Computed values

Au2GeP2 (No. 12)
functional: DFT (r2SCAN)
transport spin polarisation Pt (negative for minority spin): 0.00 %
lowest intraband plasma frequency over all polarization directions: 2.59 eV
max. eigenvalue of the ωp tensor: 3.61 eV
ρ × λ: 28.2 10⁻¹⁶ Ω m²
resistivity × electron MFP, best axis: 20.1 10⁻¹⁶ Ω m²
ρ × λ (worst-case axis): 38.9 10⁻¹⁶ Ω m²

TlNb4O5F (P4/mmm)
functional: DFT (r2SCAN)
transport spin polarisation Pt (negative for minority spin): 0.00 %
lowest intraband plasma frequency over all polarization directions: 0.75 eV
max. eigenvalue of the ωp tensor: 3.06 eV
ρ × λ: 36.1 10⁻¹⁶ Ω m²
resistivity × electron MFP, best axis: 25.1 10⁻¹⁶ Ω m²
ρ × λ (worst-case axis): 291.5 10⁻¹⁶ Ω m²

Rh2In3 intermetallic (No. 164)
functional: DFT (r2SCAN)
transport spin polarisation Pt (negative for minority spin): 0.00 %
lowest intraband plasma frequency over all polarization directions: 5.12 eV
max. eigenvalue of the ωp tensor: 5.82 eV
ρ × λ: 10.1 10⁻¹⁶ Ω m²
resistivity × electron MFP, best axis: 9.2 10⁻¹⁶ Ω m²
ρ × λ (worst-case axis): 12.6 10⁻¹⁶ Ω m²

Rb2Ag3In intermetallic (No. 51)
functional: DFT (r2SCAN)
transport spin polarisation Pt (negative for minority spin): 0.00 %
lowest intraband plasma frequency over all polarization directions: 2.03 eV
max. eigenvalue of the ωp tensor: 2.29 eV
ρ × λ: 69.2 10⁻¹⁶ Ω m²
resistivity × electron MFP, best axis: 62.1 10⁻¹⁶ Ω m²
ρ × λ (worst-case axis): 79.3 10⁻¹⁶ Ω m²

Hf2Al intermetallic (No. 140)
functional: DFT (r2SCAN)
transport spin polarisation Pt (negative for minority spin): 0.00 %
lowest intraband plasma frequency over all polarization directions: 2.99 eV
max. eigenvalue of the ωp tensor: 4.67 eV
ρ × λ: 13.8 10⁻¹⁶ Ω m²
resistivity × electron MFP, best axis: 9.1 10⁻¹⁶ Ω m²
ρ × λ (worst-case axis): 18.8 10⁻¹⁶ Ω m²

TiRh3 intermetallic (No. 221)
functional: DFT (r2SCAN)
transport spin polarisation Pt (negative for minority spin): 0.00 %
lowest intraband plasma frequency over all polarization directions: 6.09 eV
max. eigenvalue of the ωp tensor: 6.09 eV
ρ × λ: 7.1 10⁻¹⁶ Ω m²
resistivity × electron MFP, best axis: 7.1 10⁻¹⁶ Ω m²
ρ × λ (worst-case axis): 7.1 10⁻¹⁶ Ω m²

Ta2Au (P42/mnm)
functional: DFT (r2SCAN)
transport spin polarisation Pt (negative for minority spin): 0.00 %
lowest intraband plasma frequency over all polarization directions: 1.83 eV
max. eigenvalue of the ωp tensor: 3.61 eV
ρ × λ: 20.5 10⁻¹⁶ Ω m²
resistivity × electron MFP, best axis: 11.9 10⁻¹⁶ Ω m²
ρ × λ (worst-case axis): 32.1 10⁻¹⁶ Ω m²

Ba4Nb3O10 (barium niobium oxide) (No. 139)
functional: DFT (r2SCAN)
transport spin polarisation Pt (negative for minority spin): 0.00 %
lowest intraband plasma frequency over all polarization directions: 1.50 eV
max. eigenvalue of the ωp tensor: 4.05 eV
ρ × λ: 22.6 10⁻¹⁶ Ω m²
resistivity × electron MFP, best axis: 17.1 10⁻¹⁶ Ω m²
ρ × λ (worst-case axis): 63.3 10⁻¹⁶ Ω m²